First-principles data

Task: estimate the vdW-DF2 result for AlMe2Cl adsorbed on bare Cu(111) (coverage 1.14 per nm², intact).
Answer: shortest bond length between an Cl atom of the adsorbate and an Cu atom of the surface 2.67 Å